When Sc3RhCo2Ge3 (Amm2) is calculated with PBEsol, the near-Fermi-level density of states (DOS, window half-width ≈ 0.2 eV) is 0.493 states/eV per atom.